Simulation summary

Calculations on the gas-phase dissociative ionization e⁻ + HiPr-amd → (CH3)2CHNC(CH3)NH + iPr⁺ + 2 e⁻ (parent molecule: N,N'-diisopropylacetamidine) with ωB97M-V//ωB97X-D3(BJ) yield a thermochemical threshold energy at 0 K of 10.64 eV.
Calculations on the NCCC⁻ + H dissociation channel of electron attachment to an isolated HC3N molecule (parent molecule: cyanoacetylene) with PBE0-D3(BJ)//ωB97X-D3(BJ) (remark: not checked against measurements) yield a thermochemical threshold energy at 0 K of 1.40 eV.
With PBE0-D3(BJ)//ωB97X-D3(BJ), we obtain for the gas-phase dissociative ionization e⁻ + ScCl3(NH3) → ScCl3⁺ + NH3 + 2 e⁻ (remark: not checked against measurements) a thermochemical threshold energy at 0 K of 12.29 eV.
Calculations on the gas-phase dissociative ionization e⁻ + InCpCl2 → InCpCl⁺ (rearranged) + Cl + 2 e⁻ with B2GP-PLYP-D3(BJ)//ωB97X-D3(BJ) (remark: not checked against measurements) yield a thermochemical threshold energy at 0 K of 10.31 eV.
With PBE0-D3(BJ)//ωB97X-D3(BJ), we obtain for the gas-phase dissociative ionization e⁻ + RhO(OH)2 → RhO(OH)⁺ + OH + 2 e⁻ (remark: not checked against measurements) a thermochemical threshold energy at 0 K of 12.35 eV.
Calculations on the gas-phase dissociative ionization e⁻ + SnMe3(CH2SiMe3) → SnMe3 + CH2SiMe3⁺ (rearranged) + 2 e⁻ with PBE0-D3(BJ)//ωB97X-D3(BJ) (remark: not checked against measurements) yield a thermochemical threshold energy at 0 K of 9.32 eV.
Calculations on gas-phase negative ion formation via e⁻ + HfF(NH2) → Hf(NH2) + F⁻ with r2SCAN-D4//ωB97X-D3(BJ) (remark: not checked against measurements; the spin-orbit correction may lower a closed shell slightly too much) yield a thermochemical threshold energy at 0 K of 3.64 eV.
Calculations on the gas-phase dissociative ionization e⁻ + SnMeCl3 → SnCl3 + CH3⁺ + 2 e⁻ with PBE0-D3(BJ)//ωB97X-D3(BJ) (remark: not checked against measurements) yield a thermochemical threshold energy at 0 K of 12.79 eV.
With r2SCAN-D4//ωB97X-D3(BJ), we obtain for the SnHI2 + H⁺ + 2e⁻ channel in the electron ionization of gas-phase SnH2I2 (remark: not checked against measurements) a thermochemical threshold energy at 0 K of 16.34 eV.
With B2GP-PLYP-D3(BJ)//ωB97X-D3(BJ), we obtain for the gas-phase dissociative electron attachment e⁻ + B(vinyl)Cl2 → BCl2⁻ + C2H3 (remark: not checked against measurements) a thermochemical threshold energy at 0 K of 3.74 eV.
Calculations on the gas-phase dissociative electron attachment e⁻ + Hdmae → CH2NMe2⁻ + CH2OH (parent molecule: 2-dimethylaminoethanol) with PBE0-D3(BJ)//ωB97X-D3(BJ) (remark: not checked against measurements) yield a thermochemical threshold energy at 0 K of 3.66 eV.
With CCSD(T)//ωB97X-D3(BJ), we obtain for the SiFI2⁻ + I dissociation channel of electron attachment to an isolated SiFI3 molecule (remark: not checked against measurements) a thermochemical threshold energy at 0 K of -0.17 eV.
Calculations on gas-phase negative ion formation via e⁻ + TiCl2(NH2)2 → TiCl(NH2)2 + Cl⁻ with B2GP-PLYP-D3(BJ)//ωB97X-D3(BJ) (remark: not checked against measurements) yield a thermochemical threshold energy at 0 K of 0.86 eV.
With PBE0-D3(BJ)//ωB97X-D3(BJ), we obtain for the gas-phase dissociative ionization e⁻ + MoO2Cl(NH2) → MoO2(NH2) + Cl⁺ + 2 e⁻ (remark: not checked against measurements) a thermochemical threshold energy at 0 K of 17.26 eV.
With ωB97M-V//ωB97X-D3(BJ), we obtain for the gas-phase dissociative electron attachment e⁻ + SiCl4(NHMe2) → SiCl3(NHMe2) + Cl⁻ (remark: not checked against measurements) a thermochemical threshold energy at 0 K of 0.66 eV.
Calculations on the gas-phase dissociative ionization e⁻ + SiMe2(iPr) → SiMe(iPr) + CH3⁺ + 2 e⁻ with r2SCAN-D4//ωB97X-D3(BJ) (remark: not checked against measurements) yield a thermochemical threshold energy at 0 K of 12.97 eV.
Calculations on gas-phase negative ion formation via e⁻ + RuO2(OH)2 → RuO(OH)2 + O⁻ with CCSD(T)//ωB97X-D3(BJ) (remark: not checked against measurements; some of this molecule's thresholds have a large triples correction; a ground state's spin is unsure) yield a thermochemical threshold energy at 0 K of 3.00 eV.
Calculations on the gas-phase dissociative electron attachment e⁻ + SnCl3(NMe2) → SnCl3⁻ + NMe2 with PBE0-D3(BJ)//ωB97X-D3(BJ) (remark: not checked against measurements) yield a thermochemical threshold energy at 0 K of -1.66 eV.
With r2SCAN-D4//ωB97X-D3(BJ), we obtain for the TaCl3⁻ + F dissociation channel of electron attachment to an isolated TaFCl3 molecule (remark: not checked against measurements; a ground state's spin is unsure) a thermochemical threshold energy at 0 K of 4.68 eV.
With r2SCAN-D4//ωB97X-D3(BJ), we obtain for the gas-phase dissociative electron attachment e⁻ + AlMe2F → AlMe2⁻ + F (remark: not checked against measurements) a thermochemical threshold energy at 0 K of 6.07 eV.
With CCSD(T)//ωB97X-D3(BJ), we obtain for gas-phase negative ion formation via e⁻ + PbCl3 → PbCl2 + Cl⁻ (remark: not checked against measurements) a thermochemical threshold energy at 0 K of -2.55 eV.
Calculations on the gas-phase ion-pair formation e⁻ + HfCl3(OtBu) → HfCl3⁻ + OtBu⁺ (rearranged) + e⁻ with ωB97M-V//ωB97X-D3(BJ) (remark: not checked against measurements) yield a thermochemical threshold energy at 0 K of 10.02 eV.
Calculations on the gas-phase dissociative electron attachment e⁻ + CrO2HEt → Cr(O)HEt⁻ + O with r2SCAN-D4//ωB97X-D3(BJ) (remark: not checked against measurements; the double hybrid and the other functionals disagree) yield a thermochemical threshold energy at 0 K of 4.27 eV.
With B2GP-PLYP-D3(BJ)//ωB97X-D3(BJ), we obtain for the gas-phase ion-pair formation e⁻ + SiMe2(iBu) → SiMe2⁻ + iBu⁺ (rearranged) + e⁻ (remark: not checked against measurements) a thermochemical threshold energy at 0 K of 8.64 eV.
Calculations on electron-impact cracking of IrH(CO)4 gas to IrH(CO)3⁺ + CO + 2e⁻ with r2SCAN-D4//ωB97X-D3(BJ) (remark: not checked against measurements) yield a thermochemical threshold energy at 0 K of 10.19 eV.
Calculations on gas-phase negative ion formation via e⁻ + MoO2I → MoO2 + I⁻ with B2GP-PLYP-D3(BJ)//ωB97X-D3(BJ) (remark: not checked against measurements) yield a thermochemical threshold energy at 0 K of 0.48 eV.
Calculations on the RuCl⁻ + F dissociation channel of electron attachment to an isolated RuFCl molecule with ωB97M-V//ωB97X-D3(BJ) (remark: not checked against measurements) yield a thermochemical threshold energy at 0 K of 3.48 eV.
With B2GP-PLYP-D3(BJ)//ωB97X-D3(BJ), we obtain for the gas-phase dissociative ionization e⁻ + Nb(NtBu)Cl → Nb(NtBu)⁺ + Cl + 2 e⁻ (remark: not checked against measurements) a thermochemical threshold energy at 0 K of 11.20 eV.
Calculations on the formation of the WCl3⁺/S⁻ ion pair in electron collisions with free WSCl3 molecules with r2SCAN-D4//ωB97X-D3(BJ) (remark: not checked against measurements; a ground state's spin is unsure) yield a thermochemical threshold energy at 0 K of 11.11 eV.
With B2GP-PLYP-D3(BJ)//ωB97X-D3(BJ), we obtain for the gas-phase dissociative electron attachment e⁻ + Hf(NH2)(NMe2)3 → Hf(NMe2)3⁻ + NH2 (remark: not checked against measurements) a thermochemical threshold energy at 0 K of 4.42 eV.
With CCSD(T)//ωB97X-D3(BJ), we obtain for the gas-phase dissociative electron attachment e⁻ + TiOCl2 → TiOCl⁻ + Cl (remark: not checked against measurements; some of this molecule's thresholds have a large triples correction) a thermochemical threshold energy at 0 K of 3.23 eV.
With B2GP-PLYP-D3(BJ)//ωB97X-D3(BJ), we obtain for the gas-phase dissociative ionization e⁻ + GaMe2(nBu) → GaMe(nBu) + CH3⁺ + 2 e⁻ (remark: not checked against measurements) a thermochemical threshold energy at 0 K of 12.95 eV.